SrTiN2 (001) (P4/nmm)/La4Ti3O12 (10-14) (R-3) interface | r²SCAN+rVV10 with HSE06 band edges | band offset VBM(SrTiN2) − VBM(La4Ti3O12) 1.43 eV | band offset CBM(SrTiN2) − CBM(La4Ti3O12) -1.14 eV
I-42d ZnSnAs2(110) on F-43m GaSb(110) | r²SCAN+rVV10 with HSE06 band edges | band offset VBM(ZnSnAs2) − VBM(GaSb) -0.473 eV | band offset CBM(ZnSnAs2) − CBM(GaSb) -0.444 eV
Si (100) (Fd-3m)/Sr2TiO4 (001) (I4/mmm) interface | r²SCAN+rVV10 with HSE06 band edges | band offset VBM(Si) − VBM(Sr2TiO4) 3.24 eV | band offset CBM(Si) − CBM(Sr2TiO4) 0.825 eV
C2/m Al2O3(100) on Pm-3m SrTiO3(100) | r²SCAN+rVV10 with HSE06 band edges | band offset VBM(Al2O3) − VBM(SrTiO3) -0.263 eV | band offset CBM(Al2O3) − CBM(SrTiO3) 3.04 eV
R-3m Bi2Te2Se(0001) on P-3m1 AgScSe2(10-10) | r²SCAN+rVV10 with HSE06 band edges | band offset VBM(Bi2Te2Se) − VBM(AgScSe2) -0.318 eV | band offset CBM(Bi2Te2Se) − CBM(AgScSe2) -1.37 eV
CoAl2O4 (110) (Fd-3m)/SnO2 (100) (P4_2/mnm) interface | r²SCAN+rVV10 with HSE06 band edges | band offset VBM(CoAl2O4) − VBM(SnO2) 1.78 eV | band offset CBM(CoAl2O4) − CBM(SnO2) 4.02 eV
P63mc CdS(11-20) on C2/c Ta2O5(111) | r²SCAN+rVV10 with HSE06 band edges | band offset VBM(CdS) − VBM(Ta2O5) 1.42 eV | band offset CBM(CdS) − CBM(Ta2O5) -1.07 eV
Si3Ge (210) (P-4m2) [diamond structure (310)]/MgB4 (001) (Pnma) interface | r²SCAN+rVV10 with HSE06 band edges | band offset VBM(Si3Ge) − VBM(MgB4) -0.888 eV | band offset CBM(Si3Ge) − CBM(MgB4) -0.737 eV
BiFeO3 (11-20) (R3c)/BaMgF4 (010) (Cmc2_1) interface | r²SCAN+rVV10 with HSE06 band edges | band offset VBM(BiFeO3) − VBM(BaMgF4) 3.85 eV | band offset CBM(BiFeO3) − CBM(BaMgF4) -2.24 eV
TlInS2 (0001) (P6_3/mmc)/WSe2 (0001) (P6_3/mmc) interface | r²SCAN+rVV10 with HSE06 band edges | band offset VBM(TlInS2) − VBM(WSe2) 0.823 eV | band offset CBM(TlInS2) − CBM(WSe2) 0.191 eV
Imma Zn2SnO4(101) [spinel (111)] on P-3m1 HfS2(0001) | r²SCAN+rVV10 with HSE06 band edges | band offset VBM(Zn2SnO4) − VBM(HfS2) 0.542 eV | band offset CBM(Zn2SnO4) − CBM(HfS2) 1.51 eV
Cu2ZnSnSe4 (100) (I-4)/InP (100) (F-43m) interface | r²SCAN+rVV10 with HSE06 band edges | band offset VBM(Cu2ZnSnSe4) − VBM(InP) 0.521 eV | band offset CBM(Cu2ZnSnSe4) − CBM(InP) -0.0981 eV
I41/amd SrCu2O2(101) on I-42d CuGaS2(101) | r²SCAN+rVV10 with HSE06 band edges | band offset VBM(SrCu2O2) − VBM(CuGaS2) -0.623 eV | band offset CBM(SrCu2O2) − CBM(CuGaS2) 0.287 eV
CsICl2 (01-12) (R-3m)/CuInS2 (101) (I-42d) interface | r²SCAN+rVV10 with HSE06 band edges | band offset VBM(CsICl2) − VBM(CuInS2) -1.83 eV | band offset CBM(CsICl2) − CBM(CuInS2) 0.190 eV
HfSiO4 (101) (I4_1/amd)/ZnSe2 (110) (Pa-3) interface | r²SCAN+rVV10 with HSE06 band edges | band offset VBM(HfSiO4) − VBM(ZnSe2) -1.30 eV | band offset CBM(HfSiO4) − CBM(ZnSe2) 4.34 eV
MgAl2C2 (10-11) (P-3m1)/LaBO3 (100) (Pnma) interface, fit 2 | r²SCAN+rVV10 with HSE06 band edges | band offset VBM(MgAl2C2) − VBM(LaBO3) 3.65 eV | band offset CBM(MgAl2C2) − CBM(LaBO3) -0.552 eV